First-principles data

[vdW-DF] trigonal Zr₂Nb₄C₃N₃ (space group P3m1): formation energy from the elements = -1.09 eV/atom